DFT results

According to HISS, Sr on Hf's site in monoclinic HfO2 (space group P21/c) (net spin 0 μB at charge 0 and 1 μB at charge -1, in a metastable form at charge -1) (remark: one charge is never the lowest (negative U); such values missed their lab check) has a relaxation energy in charge state -1, from the equilibrium geometry of charge state 0 of 4.38 eV.
At the HISS level, Ag on Si's site in beta-Si3N4 (space group P63/m) (net spin 4 μB at charge +1 and 3 μB at charge 0) (remark: the spin is unsure; such values missed their lab check) shows a relaxation energy in charge state +1, from the equilibrium geometry of charge state 0 of 0.67 eV, a Huang–Rhys factor in charge state +1, starting from the geometry of charge state 0 of 12, an effective mode energy in charge state +1, one-dimensional +1/0 configuration coordinate of 43 meV, a relaxation energy in charge state 0, from the equilibrium geometry of charge state +1 of 0.72 eV, a Huang–Rhys factor in charge state 0, starting from the geometry of charge state +1 of 13 and an effective mode energy in charge state 0, one-dimensional +1/0 configuration coordinate of 47 meV.